DFT results

With HSE06 on r²SCAN geometries, we obtain for an O atom (bonded to 3 Ga; 2.69 Å from the defect) at an O vacancy holding two H (charge +2; as one H on metal and a hydroxyl; the missing O was bonded to 3 Ga; nearest metals Ga at 1.8 Å, Ga at 1.9 Å, Ga at 2.2 Å, Ga at 2.8 Å and Ga at 2.9 Å) in amorphous Ga2O3 (a-Ga2O3) (remark: such values missed their lab check; a learned potential made the glass) an electric quadrupole coupling constant C_Q of the O-17 nucleus of 5.84 MHz.